We ran PBEsol on Li2 N2 U1 [P-3m1, No. 164] and found that its lattice parameter a is 3.448 Å, its unit cell dimension c is 5.480 Å, its density ρ is 8.236 g cm⁻³, its mean nearest-neighbour distance is 2.147 Å and its separation of the closest pair of atoms is 2.100 Å.

We ran MS2 on a neutral vacancy on the Sb sublattice (V_Sb) (site 3 of 3) in Al5 As3 Ga1 Sb3 [Pm, No. 6] (supercell of 24 atoms) (remark: doubtful) and found that its total spin magnetic moment of the cell is 0.333 Bohr magnetons and its maximum site-projected spin moment is 0.031 Bohr magnetons.

When a B3 C2 Gd2(010) slab [Cmmm, No. 65] (13.6 Å slab) is calculated with PBEsol+SOC, the average DOS within approximately ±0.2 eV of the Fermi level is 0.384 states/eV per atom, the maximum site-projected spin moment is 6.765 Bohr magnetons and the maximum on-site orbital magnetic moment (absolute value) is 0.039 Bohr magnetons.

When a film with its surfaces parallel to the (100) planes of Cu1 F3 Rb1 (thickness ≈ 12 Å) is calculated with r²SCAN, the average DOS within approximately ±0.2 eV of the Fermi level is 0.253 states/eV per atom.

We ran PET-OMat-S (machine-learned potential) on Ti2Cu3Al [Cmmm] and found that its VRH shear modulus G is 39.62 GPa, its Hill Young's modulus EH is 107.2 GPa, its Hill-averaged Poisson ratio is 0.353, its longitudinal wave velocity of the polycrystalline aggregate is 5.332 km/s, its polycrystalline transverse sound velocity is 2.540 km/s and its elastic-constant Debye temperature TD is 351.9 K.

When a Mo3 V1(110) slab [Fm-3m, No. 225] (4.4 Å slab) is calculated with HSE06, the E_vac − EF is 4.51 eV.

When a neutral Li interstitial defect (Li_i) in Al2 Bi1 O6 Ti1 [R3, No. 146] (supercell of 40 atoms) is calculated with r²SCAN+D3(BJ), the spin polarization P close to the Fermi level is 96.15 %, the total spin magnetic moment of the cell is 5 Bohr magnetons and the maximum site-projected spin moment is 0.951 Bohr magnetons.

When Ni4 Pd2 Pt1 [R3m, No. 160] is calculated with PBEsol+DMFT, the maximum dynamically screened moment of a d shell in the paramagnetic state is 0.667 Bohr magnetons and the maximum instantaneous local moment of a d shell is 1.065 Bohr magnetons.

When Ga1 In1 Se1 Te1 [P6_3mc, No. 186] is calculated with r²SCAN+rVV10 (remark: doubtful), the electron effective mass m* is 0.12 m₀.

We ran optB86b-vdW on an Au1 H2 Li1(11-20) slab [R-3m, No. 166] (4.7 Å slab) and found that its valence band maximum below the vacuum level is 5.31 eV.

We ran rev-vdW-DF2 on a neutral vacancy on the Hf sublattice (V_Hf) (site 1 of 2) in C4 Hf3 N1 Zr2 [R-3m, No. 166] (supercell of 30 atoms) (remark: doubtful: the cell's symmetry or starting geometry may have kept it from a lower structure) and found that its average DOS within approximately ±0.4 eV of the Fermi level is 0.267 states/eV per atom.

When Sn replacing Sb (Sn_Sb) in As3 Ga2 In2 Sb1 [Fmm2, No. 42] (1 of 4 replaced) is calculated with r²SCAN, the energy of substitution is 1.09 eV.